Simulation summary

With TASK, we obtain for Cu on Si's site near the interface of pseudomorphic Si0.75Ge0.25 on Si(001) (2.0 Å from interface 1 on the Si0.75Ge0.25 side, site with 4 Si neighbors) (remark: one site in one model) an ε(0/-1) − E_VBM, Si0.75Ge0.25 of 0.07 eV and an ε(-1/-2) − E_VBM, Si0.75Ge0.25 of 0.62 eV.